DFT results

polar orthorhombic (Pca21) ZrO2, stress-free, uniform polarization reversal with the polar and spacer layers swapping roles by r2SCAN+rVV10 => average anion displacement during polarization switching, measured against the cations 0.576 Å, mean effective charge of an anion over its switching displacement -1.97 e
clean Cu(111), reaction Ru(dmbd)(CO)3 → Ru(dmbd)(CO)2* + CO* (Ru(dmbd)(CO)3 = tricarbonyl(2,3-dimethylbutadiene)ruthenium) at a full inhibitor layer of acetylacetone (enol) (bound by Hacac → C5H7O2* + ½ H2; 2.7 per nm²), less one molecule per cell,, 1.48 nm² periodic slab, gas held at 10 Pa by transition-state theory on optB88-vdW//r2SCAN+rVV10 (remark: not checked against measurements; from a constrained structure, not a true saddle; the inhibitors move aside, over an unknown barrier; with estimated vibrations) => Arrhenius parameter Ea for the rate constant from the adsorbed state at 250 °C 0.63 eV, log10 of the forward rate constant from the adsorbed state (s⁻¹) at 250 °C 5.0, log kb (base 10, backward reaction, s⁻¹) at 250 °C 7.8, lg(rf / s⁻¹) per site, reverse reaction excluded, T = 250 °C 0.7
dissociation step C2(a) → 2 C(a) on NbSi2(10-12) with an outermost Si layer by rev-vdW-DF2 (remark: the saddle has no imaginary mode on a rigid slab) => r‡(C–C), breaking bond 2.41 Å, q_Bader(ads) at the TS -3.43 e, change in forward activation energy on including zero-point energy -0.05 eV
β-Si3N4(0001) with 6.0 NH2/nm² and 6.0 NH/nm², band of the Si-N stretch of NH2 bonded to Mo and Si (mixed with the motion of the slab's own bonds; one mode per cell) at the reacting site after the step Mo(CO)6 → Mo(CO)5* + CO, cell area 1.5 nm² by r2SCAN+rVV10 (remark: not checked against measurements; the product may have lower forms) => surface-normal component of the infrared intensity per cell 74 km/mol
interstitial H in amorphous In-Ga oxide (In:Ga = 1:1), mean over sites by HISS + transition-state theory with r2SCAN prefactors (remark: a learned potential made the glass; not checked against measurements; only 9 of 32 sites gave a value; in r2SCAN it would probably ionise first at some sites; a larger cell would probably lower r2SCAN's barrier at some sites) => log10(k/s⁻¹) for the lowest-barrier M–H → hydroxyl conversion at 100 °C, q = -1 -3.9, log10(k/s⁻¹) for the lowest-barrier M–H → hydroxyl conversion at 250 °C, q = -1 1.0, log10(k/s⁻¹) for the lowest-barrier M–H → hydroxyl conversion at 400 °C, q = -1 3.8
free-standing (010) slab of monoclinic (P21/c) HfO2 with 6 cation layers, double-sided HCl adsorption, 1 per side per 26 Å² cell by r2SCAN+rVV10 (remark: not checked against measurements) => surface energy σ (mean of both faces, relative to the crystal and free HCl at 0 K) 0.97 J m⁻², total energy referenced to the bulk monoclinic (P21/c) crystal and isolated HCl molecules at T = 0 K 267.0 meV per cation, E_ads per HCl on the clean slab (negative if exothermic) -1.351 eV
gas-phase reaction SiMe3(NHEt) → SiMe3(NH2) + C2H4 by ωB97M-V//PBE0-D3(BJ) (remark: not checked against measurements) => enthalpy of reaction at 298 K 65.6 kJ mol⁻¹, ΔGr at 298 K and 1 bar 19 kJ mol⁻¹, ΔGr at 500 K and 1 bar -15 kJ mol⁻¹, ΔGr at 700 K and 1 bar -49 kJ mol⁻¹
low-density a-InGaZnO4 (ρ = 5.53 g/cm³), Ga atom (bonded to 4 O; 3.87 Å from the defect) at an O vacancy holding one H (charge +1; as H on metal; the missing O was bonded to 3 Ga and 1 Zn; nearest metals Ga at 2.1 Å, Zn at 2.2 Å, Ga at 2.4 Å, Ga at 2.5 Å and Ga at 3.1 Å) by r2SCAN meta-GGA (remark: not checked against measurements; a learned potential made the glass; the structure isn't a minimum in HSE06; without the cell's charged background, about 0.2 eV higher per unit of positive charge; with the core hole its sign may differ) => initial-state Ga 1s binding energy relative to the average for gallium in the defect-free film 0.31 eV, Ga 1s binding energy shift in the initial-state approximation, relative to the same atom without the defect 0.13 eV
gas-phase dissociative ionization e⁻ + InMe2(NEtMe) → InMe(NEtMe) + CH3⁺ + 2 e⁻ by PBE0-D3(BJ)//ωB97X-D3(BJ) (remark: not checked against measurements) => thermodynamic threshold energy at 0 K 12.60 eV
SiHOC(CH3)(CHC(CH3)(O))(a) → SiOC(CH3)(CHC(CH3)(O))(a) + H(a) on cobalt(0001) by RPBE//rev-vdW-DF2 (remark: not checked against measurements) => ΔE of reaction with adsorbates at infinite separation -0.23 eV
low-density amorphous SiO2, one N2 molecule, at one supercell's bottleneck, with a closest N–O contact of 2.74 Å and its centre 2.66 Å from the nearest atom of the empty host by rev-vdW-DF2 on r2SCAN+rVV10 geometries (remark: not checked against measurements; the glass is a bond-switching model; what the saddle joins is unconfirmed; the barrier is only a lower bound for its path; one of the path's saddles is unconfirmed, so the barrier may be too low) => permeation barrier (highest point on the lowest-barrier path through the glass, relative to the free gas) -0.05 eV, overall diffusion barrier along the optimal minimum-energy path (MEP) through the glass, referenced to the lowest-energy site 0.20 eV
Ir4 Si5 in P21/m by RPBE//rev-vdW-DF2 => E_f -0.65 eV/atom
formation of CH* and C2* from CHCC* on CoSi(100) by non-spin-polarized r2SCAN+rVV10//rev-vdW-DF2 (remark: the same calculation in rev-vdW-DF2 missed its lab check; these minima needn't be the lowest) => Ea (forward, from the last local minimum before the TS) 1.018 eV, transition-state energy relative to the local minimum just after it on the reaction path 0.513 eV
dissociative electron capture by Zr(OH) in the gas phase to form Zr⁻ and OH by r2SCAN-D4//ωB97X-D3(BJ) (remark: not checked against measurements; an atom's spin-orbit lowering may be too small) => thermodynamic threshold energy at 0 K 4.51 eV
fluorinated bixbyite In2O3(111), with 3.4 bridging F per nm², surface O atom (bonded to 4 In; 2.2 Å below the surface's top heavy atom; one of 3 alike) by r2SCAN ΔSCF on r2SCAN+rVV10 geometries (remark: its lab check passed, but had no case like this) => O 1s core-electron binding energy (CEBE) relative to vacuum after calibration to a single measured line 535.10 eV, XPS chemical shift of O 1s from the substrate component -0.29 eV, initial-state part of BE(O 1s) − BE(substrate O 1s) -0.46 eV, screening component of the substrate-referenced oxygen 1s binding-energy shift 0.17 eV
MoO2Br2 + HCl → MoO(OH)Br2Cl (addition, gas phase) by transition-state theory with Eckart tunneling on PBE0-D3(BJ)//ωB97X-D3(BJ) (remark: not checked against measurements; part of the path wasn't followed, so the barrier may be higher; may be far slower at low pressure) => log10 k at 100 °C (high-pressure limit, k in cm³ molecule⁻¹ s⁻¹) -20.8, log10 k at 200 °C (high-pressure limit, k in cm³ molecule⁻¹ s⁻¹) -19.3, log10 k at 300 °C (high-pressure limit, k in cm³ molecule⁻¹ s⁻¹) -18.3, log10 k at 400 °C (high-pressure limit, k in cm³ molecule⁻¹ s⁻¹) -17.5
Zn/Ta co-substituted GaN in the layered hexagonal phase, kept flat, with cation-site fractions of 16.7% and 8.33%, respectively, fully relaxed, single Ga36Zn8Ta4N48 SQS by r2SCAN+rVV10 => effective coordination number of N 3.7, mean bond length around N 1.970 Å
clean Si(001)-2×1, reaction GeH4(g) → GeH3* + H* (dissociative adsorption; GeH3 goes to the Ge atom and H to the Si atom) at neighbouring atoms of two dimers in one row (bare Si and bare Ge), 2.36 nm² cell by transition-state theory on r2SCAN+rVV10 (remark: this method missed its lab check on barriers; a state with two lone dangling bonds may have a lower, spin-polarized form) => log10 k (s⁻¹) for barrier crossing from the adsorbed state, 800 °C 10.1, log10 k (s⁻¹) for barrier crossing from the adsorbed state, 1000 °C 10.5
gaseous Co(CO)2(CNMe), name: dicarbonyl(methyl isocyanide)cobalt by ωB97M-V//ωB97X-D3(BJ) (remark: not checked against measurements) => adiabatic ionisation energy 5.82 eV
gas-phase reaction SnMe3(nPr) → SnMe3 + nPr by a collision-limit estimate on PBE0-D3(BJ) (remark: not checked against measurements) => upper limit of log10 k∞ (k∞ in s⁻¹) at 200 °C -9.8, upper limit of log10 k∞ (k∞ in s⁻¹) at 300 °C -4.6, upper limit of log10 k∞ (k∞ in s⁻¹) at 400 °C -1.0
clean Pt(111), HfI4 adsorbed, 1.07 nm² periodic slab, gas held at 10 Pa by transition-state theory on optB88-vdW//r2SCAN+rVV10 (remark: not checked against measurements; its electronic state is in doubt) => log10 of the equilibrium fractional coverage by the intact molecule at 250 °C, ignoring reactions 0.0
one Bi atom on free-standing graphene with a trivacancy by r2SCAN+rVV10 (remark: not checked against measurements; leaving the opening costs more) => penetration barrier through the sheet from the landing site 2.62 eV
atomic B on the Ru(0001) surface, 1.7 B atoms/nm², most stable site by rev-vdW-DF2 => height of B relative to the top atomic plane of the clean surface 1.22 Å, shortest d(B–Ru) 2.02 Å, B Bader charge 0.08 e
clean W(110), HfI4 adsorbed on a full inhibitor layer of butanal (bound by butanal → C4H7O* + ½ H2; 4.0 per nm²), less one molecule per cell,, 1.48 nm² periodic slab, gas held at 10 Pa by transition-state theory on optB88-vdW//r2SCAN+rVV10 (remark: not checked against measurements; with estimated vibrations) => log10 of the equilibrium fractional coverage by the intact molecule at 250 °C, ignoring reactions 0.0
a-InGaO (In:Ga = 1:5), Ga atom (bonded to 4 O; 2.97 Å from the defect) at interstitial H (charge -1; as a hydroxyl; nearest metals Ga at 2.4 Å, Ga at 2.4 Å, In at 2.5 Å, In at 2.6 Å and Ga at 3.0 Å) by r2SCAN meta-GGA (remark: not checked against measurements; a learned potential made the glass; metals trap two of the electrons, and in HSE06 such forms are almost never as stable as charge +1; without the cell's charged background, about 0.2 eV higher per unit of positive charge; with the core hole its sign may differ) => initial-state Ga 1s binding energy relative to the average for gallium in the defect-free film 0.12 eV, Ga 1s binding energy shift in the initial-state approximation, relative to the same atom without the defect 0.07 eV
hydroxylated (001) surface of anatase TiO2 with 4.7 terminal OH groups per nm², surface Ti atom (bonded to 5 O, and to S of the adsorbate; 1.6 Å below the adsorbate-free surface's top heavy atom) beside intact adsorbed EtSH, surface coverage 0.78 nm⁻² by r2SCAN ΔSCF on r2SCAN+rVV10 geometries (remark: its lab check passed, but had no case like this; the real surface's full reconstruction is left out; its calibration, in a metal, may not carry over; less sure for a transition metal in a compound) => Ti 2p3/2 binding energy (referenced to the vacuum level of the adsorbate-free surface, calibrated to one measured line) 463.29 eV
Σ5 (430)/(100)[001] asymmetric tilt grain boundary in diamond-cubic Si by r2SCAN meta-GGA (remark: not checked against measurements) => grain boundary energy 0.443 J m⁻², grain boundary expansion (excess volume per unit area) 0.10 Å
dissociation of adsorbed MoO into adsorbed Mo and O on Si-terminated Mo3Si(110) by harmonic transition-state theory on rev-vdW-DF2 (remark: this method missed its lab check on barriers; the saddle has no imaginary mode on a rigid slab) => log10 of the forward rate coefficient in s⁻¹ at 200 °C 3.1, log10 of the forward rate coefficient in s⁻¹ at 300 °C 4.8, log10 of the forward rate coefficient in s⁻¹ at 400 °C 6.0, log10 of the reverse rate coefficient in s⁻¹ per surface site at 300 °C, for unit coverages of the reacting species 10.1
β-gallium oxide in C2/m, nitrogen atom occupying an oxygen lattice site, S = 1/2 center of charge +2 and roughly C1 symmetry, on the O site coordinated by 3 Ga at 1.91 Å on average by HSE06 hybrid DFT => integrated spin density summed over all Ga sites 0.01 electrons, integrated spin density summed over all N sites 0.69 electrons, integrated spin density summed over all O sites 0.30 electrons
the gas-phase dissociative electron attachment e⁻ + AsCl → As⁻ + Cl by B2GP-PLYP-D3(BJ)//ωB97X-D3(BJ) (remark: not checked against measurements) => thermodynamic threshold energy at 0 K 2.37 eV
nitrogen dangling bond with two N–Si back bonds near the interface between SiO2 and Si3N4, 4.9 Å into the amorphous Si3N4 from interface 1, total charge 0, reaction: N-H → bare N + H on a nearby anion by HSE06 + transition-state theory with a kT/h prefactor (remark: one path at one site in one model; not checked against measurements) => base-10 logarithm of the zero-point-corrected forward rate in s⁻¹ at 125 °C -11.9, base-10 logarithm of the zero-point-corrected forward rate in s⁻¹ at 400 °C -1.5, log10(k_reverse [s⁻¹]) at 125 °C, incl. ZPE 10.0, log10(k_reverse [s⁻¹]) at 400 °C, incl. ZPE 11.4
BN in F-43m, interstitial C, charge +1, 1 unpaired electron, no free-carrier scattering by HSE06 (partly with r2SCAN force constants) + T-matrix and Boltzmann transport (remark: the same calculation in r2SCAN missed its lab check on dopants that give free carriers; the defect's scattering is probably a little low; leaves out scattering by the defect's spin or reorientation; from a small supercell, whose images affect the defect strongly) => critical defect concentration for a 10% drop in κL at 300 K 4.6e+18 per cm³, critical defect concentration for a 50% drop in κL at 300 K 7.5e+19 per cm³